Computed values

Cu3AgZn2Sn2S8 in P1 by PBEsol+D3 (remark: doubtful: it includes the strain energy of another functional's geometry) -> energy of mixing from Cu2ZnSnS4 and Ag2ZnSnS4 in the Pmc21 structure -1.347 meV/atom
SnZnAgCuS$_4$ in P2$_1$, no. 4 by r²SCAN -> energy of mixing from Cu2ZnSnS4 and Ag2ZnSnS4 in the Pmc21 structure 2.064 meV/atom